Cd2UO5 in C2/c, #15 / DD-RSH-CAM with spin-orbit coupling / calculated excess of the least direct gap over the band gap by DD-RSH-CAM 0.00 eV
ordered Mg0.5Zn0.5S in P-4m2, #115 / DD-RSH-CAM with spin-orbit coupling / calculated excess of the least direct gap over the band gap by DD-RSH-CAM 0.00 eV
AgGaTeSe in I212121 / DD-RSH-CAM with spin-orbit coupling / calculated excess of the least direct gap over the band gap by DD-RSH-CAM 0.00 eV
AuAlTe2 in Ibam, #72 / DD-RSH-CAM with spin-orbit coupling / calculated excess of the least direct gap over the band gap by DD-RSH-CAM 0.00 eV